DFT results

the reaction Si2* → 2 Si* on Si-terminated tetragonal WSi2(112); harmonic transition-state theory on rev-vdW-DF2 (remark: this method missed its lab check on barriers; the surface itself rearranges; the saddle has no imaginary mode on a rigid slab); lg(k_fwd/s⁻¹) at 200 °C: 10.4; lg(k_fwd/s⁻¹) at 300 °C: 10.8; lg(k_fwd/s⁻¹) at 400 °C: 11.1
a-Al₂O₃/a-InGaZn₄O₇ interface with a nearby oxygen vacancy, distance to interface 1 = 2.2 Å, in a-InGaZn₄O₇, Zn coordination number 4; DFT-HSE06 (remark: one site in one model; the glass itself may hold the carrier; a lower structure may be missing; this method missed its lab check; includes rebonding); 1D configuration coordinate offset ΔQ, charge states +2/0: 13.3 amu^½ Å
Si-I, platinum–carbon complex (PtSi–CSi), charge -1, spin 1/2, about Cs symmetry, nucleus: Si with 4 Si at 2.35 to 2.37 Å, 5.96 Å from the atom with the most spin, mean of 2 alike; DD-PBE0 on HSE06 geometries; atomic spin population (Voronoi partitioning): 0.019 electrons
orthorhombic TiSi₂ in Fddd, silicon atoms randomly occupying titanium lattice sites, c = 11.9/100 per lattice site, or 36% relative to Ti sites only, static ions, directional average; r²SCAN + Kubo-Greenwood on PBEsol geometries (remark: not checked against measurements; the lattice partly rebuilt itself on relaxing; a cell changed shape, which a film might not allow; not fully relaxed); residual resistivity ρ0: 125 uOhm cm; ratio of residual resistivity ρ0 to defect content: 10 μΩ cm per % of sites
gas-phase dissociative ionization e⁻ + ZrEt4 → ZrEt3⁺ (rearranged) + C2H5 + 2 e⁻; PBE0-D3(BJ)//ωB97X-D3(BJ) (remark: not checked against measurements); reaction threshold energy from thermochemistry at 0 K: 7.70 eV
amorphous ternary oxide containing gallium and zinc in a mole ratio of 1 to 2, O atom (bonded to 4 Zn; 3.15 Å from the defect) at an O vacancy holding two H (charge +2; as one H on metal and a hydroxyl; the missing O was bonded to 2 Ga and 1 Zn; nearest metals Ga at 1.8 Å, Ga at 1.9 Å, Zn at 2.3 Å, Zn at 2.7 Å and Zn at 3.6 Å); DFT-r2SCAN (remark: such values missed their lab check; a learned potential made the glass); C_Q(¹⁷O): -1.94 MHz; quadrupolar asymmetry parameter ηQ: 0.66
NH₂NH adsorbed on F-precovered Ir(111) with 7.8 F atoms per nm², cell cross-section 1.03 nm^2; RPBE//rev-vdW-DF2 (remark: the same calculation in rev-vdW-DF2 missed its lab check on clean surfaces); formation energy (reference species: NH₃(g), H₂(g)): 0.27 eV; ΔΔE_ads vs. clean surface (positive = weaker binding): -1.14 eV
amorphous In-Ga-Zn oxide (In:Ga:Zn = 2:1:2), H atom (neighbours Zn at 1.57 Å (which has 3 O), Zn at 1.74 Å (3 O); nearest O at 2.23 and 2.72 Å) at an O vacancy holding one H (charge -1; as H on metal; the missing O was bonded to 1 In, 1 Ga and 2 Zn; nearest metals Ga at 1.5 Å, In at 1.9 Å, Zn at 2.2 Å, In at 3.0 Å and In at 3.6 Å); DFT-r2SCAN (remark: such values missed their lab check, which had only other elements; a learned potential made the glass; metals trap two of the electrons, and in HSE06 such forms are almost never as stable as charge +1); nuclear quadrupole coupling constant C_Q of ²H: 0.066 MHz; quadrupolar asymmetry parameter ηQ: 0.58
amorphous-phase MgSiO₃, reaction Si-O + H2O → Si-OH + H-O of one molecule with one Si-O bond, for cleavage of one typical Si–O bond of length 1.62 Å, Si center bound to 4 O, departing O bound to 1 Si and 2 Mg, angles at O of 98° and 130° to the bond; transition-state theory on r²SCAN+rVV10 (remark: not checked against measurements; a learned potential made the glass; other bonds change too; may be several orders of magnitude too high; the search is unsure in glasses with a metal; includes the molecule's move from another atom, where it may react more easily; rough, as the saddle's unstable mode wasn't resolved; the attacked bond doesn't fully break; no tunnelling or back reaction); log₁₀ of the elementary-step rate constant in s⁻¹ once the molecule has reached the bond, at 25 °C: -34.8
organosilicate glass (SiCOH) with one methyl group to each Si (modelled as Si22C22O33H66), one Xe atom, at one cell's lowest site, centred 2.66 Å from the nearest atom of the undisturbed glass, closest contact Xe to H 2.84 Å; PBE0-D3(BJ) on r²SCAN+rVV10 geometries (remark: not checked against measurements; the glass is a bond-switching model); solution energy (relative to the free gas, negative if bound): -0.17 eV
non-crystalline HfO₂ carrying 6.7 fluorine atoms per nm² of surface, C atom (bonded to H and 2 C; one of 3 alike) of intact adsorbed pyridine, coverage = 0.84/nm2; PBEsol ΔSCF on r²SCAN+rVV10 geometries (remark: not checked against measurements; one small patch, and a learned potential made the glass; the surface is metastable, as it has a lower form); core-level C 1s binding-energy shift (relative to C bonded to H and 2 C in gaseous pyridine, 1.39 and 1.39 Å from its heavy neighbours): 0.10 eV
reaction Ru(CH2CHCHCH2)(PhEt)* → Ru(cyclo[C(CH2CH2)CHCHCHCHCH])(CH2CHCHCH2)* + H* on Ru(10-15), PhEt: ethylbenzene; harmonic transition-state theory on optB88-vdW//rev-vdW-DF2 (remark: the same calculation in rev-vdW-DF2 missed its lab check on barriers; a bond is so stretched that an adsorbate may be little more than its pieces; DFT didn't follow the whole path; further bonds break past the saddle); base-10 logarithm of the per-site reverse rate constant in s⁻¹ at 300 °C and unit coverages: -6.0
orthorhombic Hf₀.₅Zr₀.₅O₂ sandwiched between W(001) electrodes, O atom (bonded to 2 Zr at 2.11 to 2.25 Å and 2 Hf at 2.21 to 2.34 Å; 4.3 Å into the orthorhombic Hf0.5Zr0.5O2 from the electrode's outer plane that the polarization points away from) in a stack; LAK ΔSCF on r²SCAN geometries (remark: atoms' shifts narrowly missed their lab check; one small model of the interface; the shift's zero is unsure by a few tenths of an eV); O 1s XPS chemical shift referenced to the mean line of atoms 3 to 5.5 Å from the metal in orthorhombic Hf₀.₅Zr₀.₅O₂: 0.04 eV
amorphous porous organosilicate (SiCOH) with a 2:3 molar ratio of methyl groups to silicon (Si₂₇C₁₈O₄₅H₅₄ structural model), one N2 molecule, in the limiting constriction of one cell, whose centre lies 2.87 Å from the nearest atom of the undistorted network, shortest contact 2.90 Å for N···H; transition-state theory on r²SCAN+rVV10 (remark: not checked against measurements; the glass is a bond-switching model; may be far too high, as there is hardly a barrier; a lower path may be missing; the top is approximate, as no saddle converged; uncertain by an order of magnitude or more; a real film may be far more permeable); log10 P at 25 °C for that cell (dilute-gas permeability P in mol/(m·s·Pa)): -11.3; log10 P at 200 °C for that cell (dilute-gas permeability P in mol/(m·s·Pa)): -11.7; log10 P at 400 °C for that cell (dilute-gas permeability P in mol/(m·s·Pa)): -11.9
gas-phase reaction Al(CH₃)₂Cl + HCOOH → Al(HCOO)(CH₃)₂ + HCl; PW6B95-D3(BJ)//ωB97X-D3(BJ) (remark: the same calculation in ωB97M-V missed its lab check on activation energies); enthalpy barrier at 298 K with respect to the free reactants on the singlet potential energy surface: -19.1 kJ mol⁻¹
third transition state in the aqueous cleavage of the Ge-O bond of Ge(OH)2F-OSiH3 (a cluster model of SiGe's oxide) by H3PO4, 3 further explicit waters, etchant at 1 mol/L, associative path; at this point: Ge-O breaks; B3LYP-D4/C-PCM; germanium–oxygen separation along the bond to the leaving group: 2.570 Å; magnitude of the imaginary vibrational frequency: 76 1/cm